In2O3 in the amorphous state, In atom (with a share of the trapped electrons; neighbours O at 2.07, 2.10, 2.17 and 2.27 Å; nearest metal In at 2.78 Å; 2.5 Å from the defect) at interstitial H (charge -1; as a hydroxyl; nearest metals In at 2.5 Å, In at 2.6 Å, In at 2.7 Å, In at 2.9 Å and In at 3.0 Å) by r2SCAN (remark: such values missed their lab check, which had only other elements; a learned potential made the glass; it may ionize in a larger cell; metals trap two of the electrons, and in HSE06 such forms are almost never as stable as charge +1) => ¹¹⁵In NQCC (C_Q) 149 MHz, ηQ 0.68
α-cristobalite SiO2(101) with a single-silanol density of 4.9 nm⁻², reaction La-O-H* + InMe3 → La-O-InMe2* + CH4 (next cycle's ligand exchange; following O-H* + LaCp3 → O-La(C5H5)2* + CpH and then O-La(C5H5)2* + H2O → O-La(C5H5)(OH)* + CpH and then O-La(C5H5)(OH)* + H2O → O-La(OH)2* + CpH; the grafted La is bonded to two O and two OH of the surface), cell area 1.63 nm² by transition-state theory on RPBE//r2SCAN+rVV10 (remark: r2SCAN+rVV10 missed its lab check on barriers; a higher saddle may lie on the way; the reference surface relaxed to a lower form; the starting fragment isn't quite the equation's) => decadic logarithm of the rate of passage over the barrier (s⁻¹ per empty site) starting from gas at 1 Torr and 200 °C -5.4, decadic logarithm of the rate of passage over the barrier (s⁻¹ per empty site) starting from gas at 1 Torr and 300 °C -4.4, decadic logarithm of the rate of passage over the barrier (s⁻¹ per empty site) starting from gas at 1 Torr and 400 °C -3.7
oxidation of the Ge–Si bond in the SiGe cluster model GeH2F-SiH3 by H2O2 in aqueous solution, alternative path (not the lowest found) via multi-step oxidation, 3 extra explicit waters, 1 M etchant by ωB97M-V/C-PCM//B3LYP-D4 (remark: this method missed its lab check; ωB97M-V's barriers for Ge and SiGe are far above those from measured etch rates) => Gibbs free energy of activation ΔG‡ at 25 °C for the greatest climb from the reactants or any previously reached minimum 112.0 kJ mol⁻¹
polar orthorhombic (Pca21) Hf0.5Zr0.5O2 with Ce on 12.5% of the cation sites, clamped to the polar phase's (111) plane at +2% biaxial strain, in its own lowest orientation, one quasi-random Hf14Zr14Ce4O64 cell by r2SCAN+rVV10 => mean atomic charge of Ce from Bader analysis 2.42 e, mean atomic charge of Hf from Bader analysis 2.73 e, mean atomic charge of Zr from Bader analysis 2.69 e, mean atomic charge of O from Bader analysis -1.34 e
trigonal Pd2Al3 (P-3m1, No. 164), unsupported 1.9-nm-thick nanosheet with (10-10) faces, made, 16 atomic layers, Al-terminated on both sides, T = 300 K, transport along [0001] by PBEsol + non-self-consistent spin-orbit coupling on rescaled r2SCAN geometries (remark: not checked against measurements) => width-normalized ballistic conductance at ΔEF = -0.2 eV 8.94 G₀/nm, width-normalized ballistic conductance at ΔEF = -0.1 eV 8.44 G₀/nm, width-normalized ballistic conductance at ΔEF = +0.1 eV 8.21 G₀/nm, width-normalized ballistic conductance at ΔEF = +0.2 eV 8.84 G₀/nm
In vacancy near the interface of In0.5Ga0.5As strained in-plane to the InP(001) lattice, InP side of interface 1, d = 0.8 Å, NN = 2 As + 2 P by HSE06 (remark: one site in one model; the defect moves or rebonds away from this site; not converged with the cell's size; this method missed its lab check) => U_eff (q = +2) -0.56 eV, U_eff (q = +1) 1.16 eV
tetragonal SrTiO3, Au atom occupying a Ti lattice site, charge 0, spin 1/2, about C1 symmetry, nucleus: O with 1 Ti at 1.83 Å, 1 Au at 2.15 Å and 3 Sr at 2.56 to 2.80 Å, 2.15 Å from the atom with the most spin by r2SCAN on HSE06 geometries (remark: this charge is never the stable one; some of the distortion may be the host's own) => quadrupolar coupling constant χ of oxygen-17 -4.09 MHz, net spin within the atom's Voronoi cell 0.170 electrons
interstitial H in amorphous InGaZnO4 of low density (4.75 g/cm³), 168-atom sample no. 7, Fermi level at the conduction band minimum, against ½H2 by DD-PBE0 (remark: a learned potential made the glass; not checked against measurements; includes a lasting rearrangement of the glass) => ΔEf of OH adjacent to two trapped electrons at its lowest-energy site (q = -1) -1.51 eV
Cl–Si(111) (one Si–Cl bond per top-layer atom), C atom (in CF2; bonded to 2 F, and to Cl and Si of the surface) of reacted CF2 (turned into CClF2 (with Cl from the slab, on Si)), adsorbed at an areal density of 0.87/nm² by r2SCAN+rVV10 (remark: other products may be lower) => d(C–F) 1.35 Å, C–Cl bond length to the surface 1.76 Å, C–Si bond length to the surface 1.96 Å, Δz above the uppermost heavy atom of the adsorbate-free surface -0.1 Å
bare (001) surface of C54-TiSi2, Ti atom (bonded to 4 F, and to 2 Si of the surface) of intact adsorbed TiF4, adsorbed at an areal density of 0.64/nm² by PBEsol ΔSCF on r2SCAN+rVV10 geometries (remark: not checked against measurements; the thin slab distorts; the surface is metastable, as it has a lower form; less sure for a transition metal in a compound) => Ti 2p3/2 BE shift from Ti with 4 bonded F neighbors in TiF4 vapor (WF of the adsorbate-free surface added) -7.54 eV
bare Ge(100), with buckled dimers (p(2×2)), surface Ge atom (bonded to 3 Ge, and to C of the adsorbate; 0.4 Å below the adsorbate-free surface's top heavy atom) beside reacted AlEt3 (split into C4H10Al (on Ge) and C2H5 (on Ge)), coverage 0.78 per nm² by PBEsol ΔSCF on r2SCAN+rVV10 geometries (remark: its lab check passed, but had no case like this; a 3p hole stands in for the 3d one; other products may be lower) => EB(Ge 3d5/2) (adsorbate-free surface E_vac = 0, calibrated to one experimental line) 33.74 eV, ΔEB(Ge 3d5/2) relative to the substrate line -0.08 eV
bare Cu(111), C atom (bonded to H, 2 C and Ru; one of 5 alike) of intact adsorbed RuCpEt(CO)2, coverage 1.14 per nm² by r2SCAN ΔSCF on r2SCAN+rVV10 geometries (remark: not checked against measurements; a charge-transfer final state, so the main line may lie higher) => core-level C 1s binding-energy shift (relative to C bonded to H, 2 C and Ru in gaseous RuCpEt(CO)2, after adding the adsorbate-free surface's work function) -0.63 eV, final-state (screening) part of the C 1s shift (relative to C bonded to H, 2 C and Ru in gaseous RuCpEt(CO)2, after adding the adsorbate-free surface's work function) -1.91 eV
monoclinic HfO2 (P21/c), Li on Hf's site, charge -1, C1 symmetry, atom: the defect's O, with 1 O, 1 Li and 1 Hf as neighbours by r2SCAN => on-site force constant along the stiffest axis (all other atoms fixed) 23.3 eV/Å², middle eigenvalue of the on-site force-constant matrix with all other atoms held fixed 9.21 eV/Å², minimum principal value of the onsite force-constant tensor Φii (all other atoms clamped) 4.04 eV/Å²
tetragonal Ru2Al3 (I4/mmm, No. 139), vacancy-mediated migration of Ag, replacing aluminum, with an aluminum-site vacancy as its partner by r2SCAN => net Bader charge of the Ag atom in the transition state -0.98 e, m_Ag at the TS 0 μ_B, defect relaxation volume in the saddle-point configuration -2.3 Å3, minimum Ag-Al distance at the transition state 2.50 Å, minimum Ag-Ru distance at the transition state 2.67 Å
amorphous As2Se3, reaction Se-Se + H2O → Se-OH + H-Se of one molecule with one Se-Se bond, at one 2.36 Å bond picked for a low transition state, with the attacked Se bonded to 1 Se and 1 As, and the leaving Se to 1 Se and 1 As at an angle of 99° to the bond, in the product by r2SCAN+rVV10 (remark: a learned potential made the glass) => Bader charge on the attacked Se atom 0.31 e, leaving Se Bader charge -0.09 e, Bader charge on the O atom of the molecule -1.08 e, Bader charge on the transferred H atom -0.02 e
N_O defect near the interface between amorphous Al2O3 and the amorphous InGa3Zn2O8 beneath it, 0.2 Å into the amorphous InGa3Zn2O8 from interface 1, at a site bonded to 1 Al + 1 Ga + 1 Zn, Fermi level at the VBM of amorphous InGa3Zn2O8, against N2 molecules and O2 molecules by r2SCAN (remark: one site in one model; includes a wider rearrangement of the stack; not converged with the cell's size; not checked against measurements) => formation energy (q = +4) 0.77 eV, formation energy (q = +2) 2.25 eV
the first transition state in the aqueous cleavage of the Si-N bond of Si(NHSiH3)2(NH2)-NH2 (a cluster model of silicon nitride) by HF with HCl, 3 further explicit waters, etchant at 1 mol/L, its parts already together, associative path; at this point: Si-F forms by B3LYP-D4/C-PCM => Si-N bond distance (bond to the leaving group) 1.820 Å, imaginary-mode frequency νi (magnitude) 83 1/cm, d(Si–F) of the forming bond 2.536 Å, attack angle relative to the bond to the leaving group 71 °
4H-SiC (P63mc), P on C's site next to Ti on Si's site, 4H polytype, charge 0, spin 1/2, on the quasi-cubic site of C and the quasi-cubic site of Si, about Cs symmetry, nucleus: Si with 4 C at 1.84 to 1.94 Å, 2.69 Å from the atom with the most spin, mean of 2 alike by r2SCAN on HSE06 geometries (remark: not fully relaxed; the isotropic part lacks core polarization) => Si-29 contact hyperfine constant -18.2 MHz, b(²⁹Si) (A∥ = a + 2b) -1.08 MHz
Sn-doped tetragonal Hf0.5Zr0.5O2 (P42/nmc) with 6.25% of the cation sites substituted, polar-phase (111) in-plane lattice, ε∥ = -2%, this phase in its lowest-energy epitaxial orientation, single quasirandom Hf15Zr15Sn2O64 supercell by LDA (remark: not checked against measurements; the tetragonal cell is distorted, and is tetragonal only on average) => min(apc, bpc, cpc) 5.060 Å, intermediate edge length of the pseudocubic cell 5.063 Å, pseudocubic long-axis length 5.197 Å
individual Ni adatom at the Co(0001) B-step with triangular microfacets by transition-state theory on RPBE (remark: the same calculation in r2SCAN+rVV10 missed its lab check on barriers) => hop frequency per pathway along the bottom of the step at 25 °C 9.3e+06 s⁻¹, hop frequency per pathway along the bottom of the step at 100 °C 1.1e+08 s⁻¹, hop frequency per pathway along the bottom of the step at 250 °C 1.8e+09 s⁻¹, hop frequency per pathway along the bottom of the step at 400 °C 8.5e+09 s⁻¹
GaAs (110) surface, otherwise clean, reaction PH3(g) + Cl* → PH2* + HCl(g) (exchange with a surface group; the molecule's H atom bonds to the surface group's Cl atom, and the rest of the molecule stays on the surface) at a surface Ga atom, As-H at a neighbouring site, 1.35 nm² periodic surface cell by ωB97M-V//r2SCAN+rVV10 (remark: not checked against measurements; a lower path may exist; the barrier may be largely the molecule's release from another site) => barrier height referenced to the adsorbed state 1.87 eV, TS energy vs. separated reactants 0.85 eV, activation energy of the reverse reaction starting from the adsorbed products 0.06 eV, overall activation energy, largest rise from any state to a later one, with desorption included 2.12 eV
gas-phase dissociative ionization e⁻ + P(NHMe)3 → P(NHMe)2⁺ + NHMe + 2 e⁻ by PBE0-D3(BJ)//ωB97X-D3(BJ) (remark: not checked against measurements) => reaction threshold energy from thermochemistry at 0 K 8.73 eV
monoclinic ZrO2 (P21/c), C on O's site next to Sc on Zr's site, in its lowest form at each charge by r2SCAN (remark: the pair may not be bound; not checked against measurements) => charge-state -3 relaxation volume, Fermi level pinned to the valence band edge 12.5 Å3, charge-state -3 relaxation volume, Fermi level pinned to the conduction band edge 12.1 Å3, dE_f/dε_∥ ((001) biaxial strain, tension positive, charge state -3, EF = E_VBM) -193 meV/%, formation energy strain slope, uniaxial tension ∥ [100], q = -3, EF − E_VBM = 0 -183 meV/%
subsurface Cl_i beneath Co/Si-terminated CoSi2(110), Cl coverage of 1.2 atoms/nm², most favorable site at most 2.15 Å beneath the surface by rev-vdW-DF2 (remark: metastable, as a structure with a displaced host atom lies over 1 eV lower) => height h of Cl above the top atoms of the bare surface -2.34 Å, nearest Cl–Co separation 2.06 Å, nearest Cl–Si separation 2.17 Å, Cl Bader charge -0.89 e
cubic ScAl (Pm-3m, No. 221), Ru atom occupying an Al lattice site, chemical potentials bounded by the elemental phases or spontaneous vacancy formation, competing compounds not considered by PBEsol on r2SCAN geometries (remark: not checked against measurements) => Ru impurity formation energy in the Sc-rich limit, referenced to bulk Ru -1.47 eV, Ru impurity formation energy in the Al-rich limit, referenced to bulk Ru -0.54 eV
reaction CH2CCHNCH* → CH2CCHN* + CH* on Al/Cu-terminated θ-CuAl2(101) by RPBE//rev-vdW-DF2 (remark: the surface itself rearranges) => Ea from the adsorbed reactant 1.51 eV
Sb substituting for Si at the coincidence interface of tetragonal MoSi2(110) with Ru(0001), one solute atom per 1.24 nm², matched at 7:19 surface cells, rotated by 4.2°, Ru strained by 1.6% and 1.3% by RPBE (remark: the same calculation in r2SCAN missed its lab check; an idealized interface, with no sites tried inside the Ru; the conductor would break within itself first) => free-surface minus interface segregation energy per solute atom (Rice-Wang, negative = embrittling), with the solute on the MoSi2 fracture surface -2.06 eV
unsupported (011) nanosheet comprising 8 cationic layers of orthorhombic Pca21-Hf0.5Zr0.5O2, P ∥ c, alt. Hf/Zr planes, F⁻ ads. on (+) face, O swapped for F on (−) face, 2 each per 37 Å² by r2SCAN+rVV10 (remark: not checked against measurements; it may have no barrier to the lower form; only metastable) => mean bond distance from O to its 3 nearest-neighbor cations at the surface the polarization points away from 2.13 Å, average partial charge (Bader) of O with cation coordination number 3 at the negative polar surface -1.30 e
gas-phase oxygen transfer Rh(MeCp) + N2O → RhO(MeCp) + N2 by transition-state theory with Eckart tunneling on r2SCAN-D4//ωB97X-D3(BJ) (remark: the same calculation in ωB97M-V missed its lab check on rates; needs a change of spin, so may be far slower; overstated, as the saddle lies below the reactants; a far lower saddle may exist) => base-10 logarithm of the bimolecular rate constant in cm³ molecule⁻¹ s⁻¹ for the triplet path at 100 °C in the high-pressure limit -9.4, base-10 logarithm of the bimolecular rate constant in cm³ molecule⁻¹ s⁻¹ for the triplet path at 200 °C in the high-pressure limit -9.4, base-10 logarithm of the bimolecular rate constant in cm³ molecule⁻¹ s⁻¹ for the triplet path at 300 °C in the high-pressure limit -9.3, base-10 logarithm of the bimolecular rate constant in cm³ molecule⁻¹ s⁻¹ for the triplet path at 400 °C in the high-pressure limit -9.3
gaseous Te(tBu)F, name: (tert-butyl)fluorotellurium by binary-encounter-Bethe (BEB) theory on G0W0 levels//ωB97X-D3(BJ) (remark: this method missed its lab check) => maximum total EI cross section 17.7 Å²
Rh(acac)3 adsorbate on the (211) face of Rh bearing an adlayer of 5.6 oxygen atoms per square nanometer, 1.78 nm² cell, acac: acetylacetonate by rev-vdW-DF2 => net Bader charge of the adsorbate 0.29 e, adsorption-induced work function shift Δφ -1.29 eV, highest harmonic vibrational frequency of the adsorbate 3118 1/cm
tetragonal TiAlN2 (I41/amd, No. 141), single additional In atom, ordered alloy, substituting for one Ti, which it kicked out by r2SCAN => Bader charge on In 1.73 e, magnetic moment on the In atom 0.01 μ_B, V_rel 29.8 Å3, minimum In-N distance 2.15 Å